[r²SCAN] tetragonal Al5Mn3 in No. 139: elastic stiffness constant C11 = 195 GPa, elastic stiffness constant C12 = 41.8 GPa, elastic stiffness constant C13 = 60.1 GPa, elastic stiffness constant C33 = 173 GPa, elastic stiffness constant C44 = 99.9 GPa, elastic stiffness constant C66 = 110 GPa
[r²SCAN] Nb3V in Fm-3m: elastic stiffness constant C11 = 248 GPa, elastic stiffness constant C12 = 112 GPa, elastic stiffness constant C44 = 27.9 GPa
[r2SCAN+U] monoclinic O9Sr2V3 in No. 14: elastic stiffness constant C11 = 157 GPa, elastic stiffness constant C12 = 58.5 GPa, elastic stiffness constant C13 = 54.9 GPa, elastic stiffness constant C22 = 190 GPa, elastic stiffness constant C23 = 58.7 GPa, elastic stiffness constant C33 = 149 GPa
[r²SCAN] Pb2GeF8 in C2/m (remark: elastically unstable): elastic stiffness constant C46 = 6.0 GPa